Computed values

Crystal, Symmetry, Method, Volume [Å³/atom]
Mo7VPd4N6, "P-6m2, No. 187", r2SCAN meta-GGA, 12